Computed values

formula & symmetry & system & theory & result \\
\hline
CaCdOS & P6₃mc & +1.5% uniaxial strain along [0001] & PBEsol & cell volume per atom 19.2 A^3/atom \\
TaNbO5 & Pm & - & HSE06@PBE & calculated min. direct gap 4.283 eV \\